Calculated properties

| compound | symmetry | case | functional | result |
|---|---|---|---|---|
| alpha-silver aluminate | - | - | DFT-HSE06 | magnetic moment per atom 0.0 μB/atom |
| Ga2 Ge2 O7 | C2/m | - | DFT-HSE06 | E_form -1.7 eV atom⁻¹ |
| Ca1 In2 N4 Sn1 | Pmn2_1 | - | DFT-r2SCAN | modulus of elasticity in shear 46 GPa; tensile modulus 123 GPa |
| Ag1 B2 K1 La1 Na1 O6 | P2_1/c | temperature: 300 | DFT-r2SCAN | lattice thermal conductivity along the c axis at 300 K (BTE, r2SCAN) 0.86 W/m·K |
| Mg1 S4 Sn2 | Fd-3m | - | DFT-r2SCAN | width of the transparency window above the lowest plasmon 1.08 eV; hyperbolic bandwidth 0.00 eV; chroma in the L*a*b* color space 13; lightness L* 57; a* (redness/greenness) -1; b* value -13 |
| Nb1 Ni2 Zn1 | P6_3/mmc | - | DFT-r2SCAN | mean atomic volume 13 A^3/atom |
| Ca2 P5 Th4 | R-3m | - | DFT-r2SCAN | E_form -1.5 eV atom⁻¹ |
| Mg6 O3 Sn1 (01-15) | P-3m1 | - | DFT-r2SCAN | γ_surf 0.6 J/m^2 |